Calculated properties

orthorhombic HfO₈PbSi₂ (Pmma) | HSE | theoretical smallest direct gap: 3.04 eV
TlInCl6 (R-3) | HSE | theoretical smallest direct gap: 2.50 eV